{"formula": "ScVC2", "sg": "R-3m", "xc": "DFT-PBE", "cell parameter a [angstrom]": 3.069, "cell length c [angstrom]": 15.41, "density [g cm⁻³]": 4.752, "average distance from each atom to its closest neighbor [angstrom]": 2.150, "shortest nearest-neighbor distance [angstrom]": 2.108}
{"formula": "NiPt", "case": "(110) film, t_film ≈ 8 Å, surface ∥ parent {100}_cubic, outermost Pt → Cu", "xc": "DFT (LDA)", "density of states N(E) averaged over approximately EF ± 0.2 eV [states/eV per atom]": 1.592, "electron spin polarization in an energy window around EF [%]": -54.26, "maximum local spin moment [Bohr magnetons]": 0.646}
{"formula": "GaSe", "case": "sheet", "xc": "PBE+D3(BJ)", "calculated E_gap [eV]": 2.2}
{"formula": "tetragonal MgZnO2", "sg": "P4/mmm, #123", "xc": "SevenNet-0 (machine-learned potential)", "cell volume per atom [Å^3/atom]": 10}
{"formula": "monoclinic OsRuP4", "sg": "P21/c, #14", "xc": "HSE03", "remark": "doubtful: it includes the strain energy of another functional's geometry", "excess enthalpy over a mechanical mixture of Pnnm RuP2 and Pnnm OsP2 [meV/atom]": -1.913}
{"formula": "t-Se", "case": "As_Se defect, 1-in-27 replacement", "xc": "PBE+D3(BJ)", "calculated ε(lowest unoccupied) − ε(highest occupied) [eV]": 0.000}
{"formula": "PbF4", "sg": "I4/mmm", "case": "sheet, 2 layers", "xc": "DFT (LDA)", "calculated E_gap [eV]": 2.5}
{"formula": "Ni2AlAs", "sg": "Pmn21", "case": "(100) surface, 3.5 Å film", "xc": "DFT-PBE", "average distance from each atom to its closest neighbor [angstrom]": 2.296, "film thickness measured between the outermost atomic centers [angstrom]": 2.242, "shortest nearest-neighbor distance [angstrom]": 2.269}